DFT results

InGaZnO₄ in the amorphous state, Zn atom (bonded to 3 O; 3.86 Å from the defect) at an O vacancy holding one H (charge -1; as H on metal; the missing O was bonded to 3 In and 1 Zn; nearest metals Zn at 1.6 Å, In at 1.9 Å, In at 2.4 Å, In at 2.4 Å and Ga at 3.5 Å) / HSE06 on r2SCAN geometries (remark: such values missed their lab check; a learned potential made the glass; metals trap two of the electrons, and in HSE06 such forms are almost never as stable as charge +1) / nuclear quadrupole coupling constant C_Q of ⁶⁷Zn: 50.0 MHz